Simulation summary

Crystal  Space group  Case  Functional  Remark  Isotropic component of the aluminum-27 hyperfine interaction [MHz]  ²⁷Al anisotropic hyperfine constant b (A∥ = a + 2b) [MHz]
alpha-Al2O3  R-3c  Hf on Al's site next to a vacancy of Al, charge -3, spin 1/2, about C1 symmetry, nucleus: Al with 6 O at 1.83 to 1.99 Å, 2.92 Å from the atom with the most spin  r²SCAN on HSE06 geometries  the isotropic part lacks core polarization  20.1  0.48
Al1 N1  -  Ga-Ge pair (Ga(Al)–Ge(Al)), charge 0, spin 1/2, about Cs symmetry, nucleus: Al with 4 N at 1.86 to 1.89 Å, 3.19 Å from the atom with the most spin  HSE06  this charge is never the stable one; the isotropic part lacks core polarization  21.5  2.09